ZnCdAs2O7 (P1) was studied in LDA (remark: doubtful: it includes the strain energy of another functional's geometry), where its energy of mixing ΔE_mix (reference states: Zn2As2O7 and Cd2As2O7, both in space group P-1) equals -13.59 meV per atom.